Simulation summary

With r2SCAN meta-GGA, we obtain for rhombohedral V2InN in R-3m, No. 166 an enthalpy of formation of -0.67 eV atom⁻¹. With HSE06 hybrid DFT, we obtain for cubic MoAs2 in Fd-3m, No. 227 a DOS near E_F (about ±0.2 eV) of 0.579 states/eV per atom.